ωB97X run on lead oxide (PbO) (F-43m) (remark: doubtful: it includes the strain energy of another functional's geometry) finished: total-energy difference E − E_P4/nmm = 342.8 meV atom⁻¹
PET-OMAD-S (machine-learned potential) run on HfMoNb (I4mm) finished: total-energy difference E − E_P4/nmm = -3.13 meV atom⁻¹
MACE-MPA-0 (machine-learned potential) run on zinc-blende WC finished: total-energy difference E − E_P4/nmm = 207.0 meV atom⁻¹
r²SCAN+rVV10 run on tin sulfide (SnS) (P4/nmm), started as Cmce finished: total-energy difference E − E_P4/nmm = -1.09 meV atom⁻¹
RPA@r²SCAN run on Ti-Ni compound TiNi (R-3m) finished: total-energy difference E − E_P4/nmm = 205.2 meV atom⁻¹